Simulation summary

[RPBE//rev-vdW-DF2] atomic Al adsorbed on Al-terminated RuAl(100) precovered with 14.9 Al per nm², lateral cell area: 1.61 nm² (remark: the same calculation in rev-vdW-DF2 missed its lab check on clean surfaces; the layer is metastable): ΔE_f (reference: Al(s)) = 0.02 eV
[r²SCAN+rVV10 on rescaled rev-vdW-DF2 geometries] substitutional H on a top-layer site of the ferromagnetic Ni(100) surface, including vacancy formation, with H sitting at the side of the vacancy (remark: the same calculation in rev-vdW-DF2 missed its lab check on pure metals): replacement energy of Ni by H, with ½ H2(g) as the H source and ferromagnetic solid Ni as the Ni reservoir = 0.00 eV, segregation energy ΔE_seg referenced to a like site 5.2 Å beneath the surface (negative values favour this site) = -1.41 eV
[LDA on r²SCAN+rVV10 geometries] (001)-oriented polar orthorhombic Hf0.5Zr0.5O2 (space group Pca2_1) between short-circuited oxygen-terminated RuO2(100) electrodes, 8 cation planes thick, ordered alloy, rutile RuO2 strained to fit the film, abrupt single-domain model, polarization counted from cubic fluorite, with 1/2 O removed and 1/2 F added for each outermost cation at its top interface (remark: not checked against measurements; an electrode reconstructed; sensitive to spin; such voltages were far off in lab checks, mostly with the wrong sign): built-in bias V_bi (TE minus BE electron barrier, D = 0) = -0.16 V
[r2SCAN] nonpolar Pbcn phase of Hf0.5Zr0.5O2 with 6.25% cation-site Al and 3.12% anion-site H substitution, fully relaxed, single Hf15Zr15Al2O62H2 SQS (remark: not checked against measurements): E − E_Pca2_1 = 39.4 meV per formula unit
[HSE06] anatase (TiO2), aluminum on the titanium site, net magnetization 2 μB (q = +1), 1 μB (q = 0) (remark: the same atoms are lower as another defect; such energies were too low in their lab check): vertical emission energy for radiative capture of an electron by the defect in charge state +1 = 1.66 eV
[r²SCAN with half a core hole] InGaZnO4 in a low-density amorphous state at 5.24 g/cm³, O atom (of a hydroxyl; neighbours In at 2.20 Å (which has 6 O), In at 2.22 Å (6 O), In at 2.22 Å (6 O); H at 0.982 Å; 0.98 Å from the defect) at interstitial H (charge +1; as a hydroxyl; nearest metals Zn at 2.4 Å, Zn at 2.4 Å, In at 2.7 Å, In at 2.7 Å and In at 2.7 Å), smeared by 1 eV, energy axis anchored to the peak position measured for ZnO (remark: such values missed their lab check; a learned potential made the glass): O K-edge absorption onset at a cross section of 0.25 Mb = 533.39 eV, O K-edge XAS centroid (528–548 eV) = 540.15 eV, E_peak (O K-edge XAS, peak 1 of 2) = 535.8 eV, O K-edge XAS peak position (peak 2 of 2) = 540.5 eV
[r²SCAN+rVV10] amorphous Si4O5N2, reaction Si-N + HBr → Si-Br + H-N of one molecule with one Si-N bond, at one 1.75 Å bond picked for a low product, with the attacked Si bonded to 2 O and 2 N, and the leaving N to 3 Si at angles of 88° and 137° to the bond (remark: a learned potential made the glass): zero-point shift in the energy of the molecular precursor state at the bond (free gas and empty glass as reference) = 0.06 eV, ZPE of the transition state minus that of the free gas and the empty glass = -0.01 eV, zero-point vibrational energy correction to the reaction energy (isolated molecule and bare glass as reactants) = 0.15 eV
[LAK on r²SCAN geometries] amorphous In-Zn oxide (In:Zn = 2:1), O atom (neighbours In at 2.06 Å (which has 5 O), In at 2.17 Å (6 O), In at 2.20 Å (5 O), In at 2.27 Å (5 O); 2.39 Å from the defect) at an O vacancy holding one H (charge +1; as H on metal; the missing O was bonded to 4 In; nearest metals In at 1.9 Å, In at 2.1 Å, In at 2.4 Å, In at 2.6 Å and In at 3.3 Å) (remark: such values missed their lab check; a learned potential made the glass): C_Q(¹⁷O) = 1.95 MHz, asymmetry parameter of the nuclear quadrupole interaction = 0.25
[PBEsol on HSE06 geometries] cubic Y2O3 (Ia-3), hafnium on the yttrium site neighboring fluorine on the oxygen site, charge -1, spin 1/2, on the Y site with 6 O at a mean 2.28 Å, about C1 symmetry, nucleus: Y with 6 O at 2.24 to 2.38 Å, 3.71 Å from the atom with the most spin (remark: hardly checked against measurements for such a metal; the orbital term is left out, and may be large; the isotropic part lacks core polarization): isotropic HFCC of ⁸⁹Y = -22.1 MHz, anisotropic ⁸⁹Y hyperfine parameter b (A∥ = a + 2b) = -2.73 MHz
[r2SCAN] amorphous Ga-Zn-O with Ga:Zn = 1:2, Zn atom (bonded to 4 O; 2.52 Å from the defect) at an O vacancy holding two H (charge +2; as one H on metal and a hydroxyl; the missing O was bonded to 1 Ga and 3 Zn; nearest metals Ga at 1.7 Å, Zn at 2.1 Å, Zn at 2.3 Å, Zn at 2.9 Å and Ga at 3.4 Å) (remark: such values missed their lab check; a learned potential made the glass): ⁶⁷Zn NQCC (C_Q) = 17.8 MHz, asymmetry parameter of the nuclear quadrupole interaction = 0.75
[r²SCAN on r²SCAN+rVV10 geometries] β-Si3N4(0001) with 6.0 NH2 and 6.0 NH per nm², O atom (in Cl2OV; bonded to V) of the adsorbed product of the step N-H* + VOCl3 → N-VOCl2* + HCl, coverage 0.67 per nm² (remark: the product may have lower forms; less sure, as electrons probably drifted into a level that the hole pulls down): Bader charge on core-ionised O, counting the hole's positive charge = -0.51 e, Bader electrons gained by the adsorbate upon core-hole creation (overestimates the charge transfer) = 0.48
[r2SCAN] amorphous mixed oxide of indium, gallium and zinc in the atomic proportions 10:1:1, O atom (bonded to 4 In; 2.92 Å from the defect) at an O vacancy with one H 3.3 Å away (charge -1; as H on metal; the missing O was bonded to 2 Ga and 1 Zn; the metals nearest to the vacant site are Ga at 1.6 Å, In at 2.0 Å, Ga at 2.2 Å, Zn at 3.3 Å and In at 3.7 Å) (remark: not checked against measurements; a learned potential made the glass; it may ionize in a larger cell; metals trap two of the electrons, and in HSE06 such forms are almost never as stable as charge +1; includes a lasting rearrangement of the glass; without the cell's charged background, about 0.2 eV higher per unit of positive charge; with the core hole its sign may differ): initial-state oxygen 1s core-electron binding energy minus its mean value in the film without defects = 0.26 eV, O 1s binding energy shift in the initial-state approximation, relative to the same atom without the defect = 0.03 eV